LAK on r²SCAN geometries gives a Zn atom (bonded to 4 O; 3.75 Å from the defect) at an O vacancy (charge 0; the missing O was bonded to 1 In and 2 Ga; nearest metals In at 1.4 Å, Ga at 1.8 Å, Ga at 2.3 Å, In at 3.5 Å and In at 3.5 Å) in a-In–Ga–Zn–O with cation ratio In:Ga:Zn = 3:1:1 (remark: such values missed their lab check; a learned potential made the glass; it may ionize in a larger cell) a QCC C_Q for Zn-67 of 20.7 MHz.
HSE06 predicts that the Sc–H complex (Sc$_{Hf}$–H$_{i}$) in baddeleyite-type hafnium dioxide (charge -1, spin 1/2, about C1 symmetry, nucleus: Hf with 7 O at 2.08 to 2.24 Å, 3.34 Å from the atom with the most spin) (remark: hardly checked against measurements for such a metal; this charge is never the stable one; the orbital term is left out, and may be large; the isotropic part lacks core polarization) has a ¹⁷⁷Hf principal hyperfine coupling constant (smallest in magnitude) of -4.54 MHz, a ¹⁷⁷Hf HFC principal value A$_{ii}$ (second largest in magnitude) of -17.9 MHz and a largest-magnitude principal value of the ¹⁷⁷Hf hyperfine tensor of -18.4 MHz.